Q: What does r²SCAN+rVV10 give for K2MgSe2 (space group Ibam)?
A: The enthalpy of formation is -1.46 eV/atom.

Experiment gives NaIO2F2 (phase not stated) a formation enthalpy of -1.466 eV/atom (single crystal, 298 K).
Q: What does r²SCAN+rVV10 give for NaIO2F2 (space group P2/c)?
A: The enthalpy of formation is -1.50 eV/atom.

Task: estimate the r2SCAN result for Mn3BN (space group Cmcm).
Answer: enthalpy of formation -0.40 eV/atom

Q: What does r2SCAN give for KTaN2 (space group P4/nmm)?
A: The enthalpy of formation is -1.02 eV/atom.

Q: What does r2SCAN give for WAsSe (space group Amm2)?
A: The enthalpy of formation is -0.23 eV/atom.

Q: What does r2SCAN give for LuMg2Zn4 (space group I4/mmm)?
A: The enthalpy of formation is -0.20 eV/atom.

Task: estimate the r²SCAN+rVV10 result for Pb3Sb2Te6 (space group R-3m).
Answer: enthalpy of formation -0.31 eV/atom

Task: estimate the r2SCAN result for YbAg4 (space group I4/m).
Answer: enthalpy of formation -0.18 eV/atom

Task: estimate the r²SCAN+rVV10 result for BaTaO3 (space group Pm-3m).
Answer: enthalpy of formation -3.22 eV/atom

Q: What does r²SCAN+rVV10 give for CsInSbBr7 (space group Cm)?
A: The enthalpy of formation is -1.08 eV/atom.

Task: estimate the r²SCAN+rVV10 result for PdSi3P4 (space group P-43m).
Answer: enthalpy of formation -0.20 eV/atom

Q: What does r2SCAN give for RbZn4N3 (space group R-3m)?
A: The enthalpy of formation is -0.02 eV/atom.

Task: estimate the optB86b-vdW result for Li2IrF (space group P6_3/mmc).
Answer: enthalpy of formation -1.59 eV/atom

Q: What does r²SCAN+rVV10 give for LiMg4Sb3 (space group R-3m)?
A: The enthalpy of formation is -0.56 eV/atom.

Task: estimate the HSE06 result for Li2LuSbS4 (space group R-3m).
Answer: enthalpy of formation -1.34 eV/atom

Task: estimate the r²SCAN+rVV10 result for KCo2Sb2 (space group I4/mmm).
Answer: enthalpy of formation -0.09 eV/atom